Q: What does r2SCAN-D4//ωB97X-D3(BJ) give for the loss of H⁻ from C2H5Br on gas-phase electron attachment to leave neutral CH2BrCH2 (parent molecule: bromoethane) (remark: not checked against measurements)?
A: The thermochemical threshold energy at 0 K is 3.29 eV.

Task: estimate the B2GP-PLYP-D3(BJ)//ωB97X-D3(BJ) result for the gas-phase ion-pair formation e⁻ + SiHCl2Br → SiHCl2⁺ + Br⁻ + e⁻ (remark: not checked against measurements).
Answer: thermochemical threshold energy at 0 K 8.45 eV

Task: estimate the ωB97M-V//ωB97X-D3(BJ) result for the gas-phase dissociative ionization e⁻ + ReH4 → ReH3⁺ + H + 2 e⁻ (remark: not checked against measurements).
Answer: thermochemical threshold energy at 0 K 10.55 eV

Q: What does ωB97M-V//ωB97X-D3(BJ) give for the gas-phase dissociative ionization e⁻ + Hf(EtCp)(NMe2) → Hf(NMe2) + EtCp⁺ + 2 e⁻ (remark: not checked against measurements; spin-contaminated; a ground state's spin is unsure)?
A: The thermochemical threshold energy at 0 K is 12.08 eV.

Task: estimate the B2GP-PLYP-D3(BJ)//ωB97X-D3(BJ) result for the gas-phase ion-pair formation e⁻ + Ta(iPr)Cl4 → Ta(iPr)Cl3⁺ (rearranged) + Cl⁻ + e⁻ (remark: not checked against measurements).
Answer: thermochemical threshold energy at 0 K 6.88 eV

Task: estimate the ωB97M-V//ωB97X-D3(BJ) result for the gas-phase dissociative ionization e⁻ + SnMe2(tBu) → SnMe2⁺ + tBu + 2 e⁻ (remark: not checked against measurements).
Answer: thermochemical threshold energy at 0 K 8.93 eV

Q: What does PBE0-D3(BJ)//ωB97X-D3(BJ) give for the gas-phase dissociative ionization e⁻ + ScCl2(NHMe) → ScCl(NHMe) + Cl⁺ + 2 e⁻ (remark: not checked against measurements)?
A: The thermochemical threshold energy at 0 K is 18.30 eV.

Q: What does r2SCAN-D4//ωB97X-D3(BJ) give for the gas-phase ion-pair formation e⁻ + Ru(dmae) → Ru⁻ + dmae⁺ (rearranged) + e⁻ (dmae: 2-dimethylaminoethoxo) (remark: not checked against measurements; a ground state's spin is unsure; an atom's spin-orbit lowering may be too small)?
A: The thermochemical threshold energy at 0 K is 7.45 eV.